Calculated properties

At the r2SCAN+rVV10 level, trigonal K₂Ga₂As₂O₇ (P3̄1c, trigonal) shows a net moment of 0.00 μB per atom. According to r2SCAN, tetragonal sodium lead antimonide (Na₅PbSb) (P4/mmm, tetragonal) has a density of 3.54 g/cm³, an energy above competing phases of 140 meV/atom, a cohesive energy of 1.83 eV/atom and a states at Fermi level of 0.47 per eV per atom. At the linear response in PBEsol level, cubic silver cadmium antimonide (AgCdSb) (F4̄3m, cubic) shows an electron-phonon coupling λ of 0.65. At the r2SCAN+rVV10 level, monoclinic K₂Na(BF₄)₃ (P2₁, monoclinic) shows a density of 2.30 g/cm³, an energy above competing phases of 41 meV/atom and a cohesive energy of 5.02 eV/atom. At the r2SCAN+rVV10 level, trigonal Tl₂SnSb₂Se₆ (P3̄, trigonal) shows an energy of formation of -0.39 eV per atom. At the DD-r2SCANH with spin-orbit coupling level, tetragonal CsKCl₂F₂ (I4mm, tetragonal) shows a calculated band gap of 6.90 eV. At the HSE06 level, monoclinic TlAsF₄ (P2₁/m, monoclinic) shows a calculated band gap of 5.62 eV. According to r2SCAN+rVV10, for the best-conducting or the mean polarisation, HgO (I4/mmm) has an energy of the lowest plasmon for the best-conducting or the mean polarisation of 0.93 eV. According to r2SCAN+rVV10, CaY2Se4 (Cmmm) has a density of 4.67 g/cm³ and a cohesive energy of 5.22 eV/atom. In the lab, CaY2Se4 (Yb3Se4 type) shows a density of 4.47 g/cm³ (X-ray). According to r2SCAN, hexagonal Si₅N₇ (P6̄, hexagonal) has a density of 3.24 g/cm³ and a cohesive energy of 5.94 eV/atom. At the r2SCAN level, Chevrel phase InMo₆S₈ shows a density of 5.65 g/cm³, an energy above competing phases of 8 meV/atom, a cohesive energy of 4.76 eV/atom and a states at Fermi level of 0.48 per eV per atom. According to r2SCAN+D4, TaOCl2 (C2/m) has a static permittivity of 25.0. According to r2SCAN, Sr2HfSnO6 (R-3) has a hole mass in the heaviest direction of 2.83 mₑ, a holes' distance to the next band at their edge of 0.62 eV, an electrons' least distance to the next band, among the states near their edge of 1.02 eV, a holes' least distance to the next band, among the states near their edge of 0.00 eV, a distance from the electrons' edge to the other spin's of 0.00 eV and a distance from the holes' edge to the other spin's of 0.00 eV. At the r2SCAN level, cubic magnesium aluminum telluride (MgAl₂Te₄) (Fd3̄m, cubic) shows an electronic permittivity of 8.11. At the r2SCAN+rVV10 level, orthorhombic CsBr₄Cl (Pnma, orthorhombic) shows a density of 3.79 g/cm³, an energy above competing phases of 21 meV/atom and a cohesive energy of 2.13 eV/atom. According to anisotropic Eliashberg theory in r2SCAN, orthorhombic Y-Al-Sn compound YAlSn (Cmcm, orthorhombic) has a superconducting temperature by anisotropic Eliashberg theory in r2SCAN of 0.0 K.